First-principles data

According to LDA, spinel CdAl2O4 (+1.6% [001] uniaxial strain, lateral dimensions fixed) has a mean electron mass of 0.31 electron masses.

According to PBE, LaScAl2O6 in R32, No. 155 has a mean electron mass of 2.17 electron masses.

According to r2SCAN, LaFe3B4O12 in R32, No. 155 (biaxially strained by +0.75% in the (0001) plane) (remark: not the ground state; doubtful) has a mean electron mass of 7.30 electron masses.

At the PBE level, ordered Na0.5Li0.5NbO3 in R3, No. 146 (+1.5% [0001]/[11-20] shear strain) (remark: doubtful) shows a mean electron mass of 2.39 electron masses.

At the PBE level, Y2Al3BN6 in P3m1, No. 156 (remark: doubtful) shows a mean electron mass of 0.35 electron masses.

According to vdW-DF-cx, SrGa2Se4 in Cccm has a mean electron mass of 0.33 electron masses.

At the r2SCAN level, Ba3WO6 in R-3, No. 148 (biaxially strained by +0.8% in the (0001) plane) shows a mean electron mass of 1.04 electron masses.

According to PBEsol, BaSrTi2O6 in Pmm2 (+2.4% uniaxial strain along [001]) has a mean electron mass of 0.69 electron masses.

At the r2SCAN level, RbCdBr3 in Pm-3m shows a mean electron mass of 0.19 electron masses.

According to r2SCAN+D3(BJ)-ATM, Sr2TiSnO6 in Pmm2, No. 25 (remark: doubtful) has a mean electron mass of 1.13 electron masses.

According to PBEsol, KSbS2 in C2/c has a mean electron mass of 0.44 electron masses.

At the optB88-vdW level, BaMg2P2 in P-3m1 (+2.25% biaxial strain in the (0001) plane) (remark: doubtful: the cell isn't fully relaxed) shows a mean electron mass of 0.39 electron masses.